{"formula": "In-Ga-O in the amorphous phase (In:Ga at. ratio 1:1)", "case": "In atom (bonded to 6 O; 3.24 Å from the defect) at interstitial H (charge -1; as a hydroxyl; nearest metals Ga at 2.4 Å, In at 2.5 Å, In at 2.6 Å, Ga at 3.1 Å and In at 3.2 Å)", "xc": "r2SCAN", "remark": "such values missed their lab check, which had only other elements; a learned potential made the glass; metals trap two of the electrons, and in HSE06 such forms are almost never as stable as charge +1; includes a lasting rearrangement of the glass", "¹¹⁵In nuclear quadrupole coupling constant (C_Q) [MHz]": 299, "quadrupole asymmetry parameter η": 0.23}
{"formula": "In-Ga-O in the amorphous phase (In:Ga at. ratio 2:1)", "case": "In atom (bonded to 5 O and 1 H; to 5 O without the defect; 1.88 Å from the defect) at an O vacancy holding two H (charge 0; as two H on metals; the missing O was bonded to 1 In and 2 Ga; nearest metals Ga at 2.0 Å, Ga at 2.1 Å, In at 2.4 Å, In at 2.9 Å and Ga at 3.6 Å)", "xc": "LAK on r2SCAN geometries", "remark": "such values missed their lab check, which had only other elements; a learned potential made the glass; the sign means little, as η is near 1", "¹¹⁵In nuclear quadrupole coupling constant (C_Q) [MHz]": 193}
{"formula": "a-InGaZnO (In:Ga:Zn = 1:2:1)", "case": "In atom (bonded to 6 O; to 5 O without the defect; 3.78 Å from the defect) at interstitial H (charge -1; as H on metal; nearest metals Zn at 1.6 Å, Ga at 1.8 Å, Ga at 2.6 Å, Ga at 3.2 Å and In at 3.2 Å)", "xc": "LAK on r2SCAN geometries", "remark": "such values missed their lab check, which had only other elements; a learned potential made the glass; usually not the lowest form at this charge; includes a lasting rearrangement of the glass; the sign means little, as η is near 1", "¹¹⁵In nuclear quadrupole coupling constant (C_Q) [MHz]": 245}
{"formula": "a-InGaZnO (In:Ga:Zn = 3:1:2)", "case": "In atom (with a share of the trapped electrons; neighbours O at 2.23, 2.25, 2.28 and 2.30 Å; nearest metal Zn at 3.10 Å; 1.66 Å from the defect) at an O vacancy with one H 3.3 Å away (charge -1; as H on metal; the missing O was bonded to 3 In and 1 Zn; the metals nearest to the vacant site are In at 1.7 Å, In at 2.1 Å, In at 2.5 Å, In at 2.7 Å and Zn at 3.7 Å)", "xc": "r2SCAN", "remark": "such values missed their lab check, which had only other elements; a learned potential made the glass; it may ionize in a larger cell; metals trap two of the electrons, and in HSE06 such forms are almost never as stable as charge +1; the sign means little, as η is near 1", "¹¹⁵In nuclear quadrupole coupling constant (C_Q) [MHz]": 78, "quadrupole asymmetry parameter η": 0.62}
{"formula": "amorphous InGaZnO₄ generated with a cooling rate of 270 K/ps", "case": "In atom (bonded to 6 O; 3.53 Å from the defect) (the higher in coupling of 2 such) at an O vacancy with one H 2.7 Å away (charge -1; as H on metal; the missing O was bonded to 1 In, 1 Ga and 1 Zn; the metals nearest to the vacant site are In at 1.3 Å, Ga at 1.6 Å, Zn at 2.7 Å, In at 3.1 Å and Ga at 3.4 Å)", "xc": "LAK on r2SCAN geometries", "remark": "such values missed their lab check, which had only other elements; a learned potential made the glass; metals trap two of the electrons, and in HSE06 such forms are almost never as stable as charge +1; the sign means little, as η is near 1", "¹¹⁵In nuclear quadrupole coupling constant (C_Q) [MHz]": -189}
{"formula": "a-InGaZnO (In:Ga:Zn = 2:3:1)", "case": "In atom (bonded to 6 O; 3.91 Å from the defect) at an O vacancy (charge 0; the missing O was bonded to 2 In and 2 Ga; nearest metals Ga at 1.7 Å, In at 1.9 Å, Ga at 2.6 Å, In at 2.7 Å and Ga at 3.6 Å)", "xc": "r2SCAN", "remark": "such values missed their lab check, which had only other elements; a learned potential made the glass", "¹¹⁵In nuclear quadrupole coupling constant (C_Q) [MHz]": 143, "quadrupole asymmetry parameter η": 0.51}
{"formula": "amorphous In-Zn oxide (In:Zn = 5:1)", "case": "In atom (bonded to 6 O; to 5 O without the defect; 2.92 Å from the defect) at interstitial H (charge -1; as a hydroxyl; nearest metals In at 2.6 Å, In at 2.6 Å, In at 2.7 Å, Zn at 2.9 Å and In at 2.9 Å)", "xc": "r2SCAN", "remark": "such values missed their lab check, which had only other elements; a learned potential made the glass; it may ionize in a larger cell; metals trap two of the electrons, and in HSE06 such forms are almost never as stable as charge +1; includes a lasting rearrangement of the glass", "¹¹⁵In nuclear quadrupole coupling constant (C_Q) [MHz]": -298, "quadrupole asymmetry parameter η": 0.50}
{"formula": "amorphous In-Zn oxide (In:Zn = 2:1)", "case": "In atom (bonded to 5 O at 2.04 to 2.33 Å), defect-free, quenched sample 3", "xc": "HSE06 on r2SCAN geometries", "remark": "such values missed their lab check, which had only other elements; a learned potential made the glass", "¹¹⁵In nuclear quadrupole coupling constant (C_Q) [MHz]": -252}